DFT results

YbAu4 in #12, In atom occupying an Au lattice site (In(Au)), 1-in-24 replacement; HSE12 (remark: doubtful); density of states within about 0.4 eV of the Fermi level: 0.257 states/eV per atom
Ti4CrGa3 in I4/mmm, V substituting for Ti, 1 in 16; PBEsol; density of states within about 0.4 eV of the Fermi level: 0.712 states/eV per atom
Y8P3S4 in #12; vdW-DF-cx; density of states within about 0.4 eV of the Fermi level: 0.367 states/eV per atom
Ti2SiN in P63/mmc; HISS; density of states within about 0.4 eV of the Fermi level: 0.309 states/eV per atom
LaAg3Al2 in P6/mmm, In substituting for Al, 1 in 12; BLYP; density of states within about 0.4 eV of the Fermi level: 0.594 states/eV per atom
In3N2As in #156, P atom occupying a N lattice site (P(N)) (site 1 of 2), 1-in-8 replacement; HSEsol; density of states within about 0.4 eV of the Fermi level: 0.096 states/eV per atom
Ir4Ag2Rh in #63; r2SCAN+SOC; density of states within about 0.4 eV of the Fermi level: 0.990 states/eV per atom
EuS2 in #71; SOGGA; density of states within about 0.4 eV of the Fermi level: 1.489 states/eV per atom; spin polarisation near the Fermi level: 95.68 %; largest spin moment on one atom: 6.227 μB
Ti2Ag in I4/mmm, Cd substituting for Ti, 25% Cd; HSE06; density of states within about 0.4 eV of the Fermi level: 0.590 states/eV per atom
LaIr2GaGe in #129, neutral Ga-on-Ge antisite (Ga(Ge)), 30-atom supercell; HISS; density of states within about 0.4 eV of the Fermi level: 0.428 states/eV per atom
TaSn3S8 in P2/m, neutral S vacancy (site 4 of 4), 24-atom cell; rVV10; density of states within about 0.4 eV of the Fermi level: 0.300 states/eV per atom
Sr2PdSn3 in #69, Pt atom occupying a Pd lattice site (Pt(Pd)), 1-in-4 replacement; PBEsol; density of states within about 0.4 eV of the Fermi level: 0.451 states/eV per atom
Sr4LiHgPd8Sb6 in I-42m; TM; density of states within about 0.4 eV of the Fermi level: 0.443 states/eV per atom
ScMnCo2C in P2/m, neutral Co vacancy, 30-atom cell; HSE06; density of states within about 0.4 eV of the Fermi level: 0.212 states/eV per atom; spin polarisation near the Fermi level: 42.54 %; net spin moment of the cell: 33.17 μB; largest spin moment on one atom: 3.170 μB
D03 Fe3Ge, Ni atom occupying a Ge lattice site (Ni(Ge)), 1-in-8 replacement; OFR2; density of states within about 0.4 eV of the Fermi level: 0.923 states/eV per atom; spin polarisation near the Fermi level: -42.26 %; net spin moment of the cell: 53.43 μB; largest spin moment on one atom: 2.550 μB
Ti2MoAl5 in P4/mmm, Nb substituting for Ti (site 2 of 2), 1 in 8; HSE06; density of states within about 0.4 eV of the Fermi level: 0.396 states/eV per atom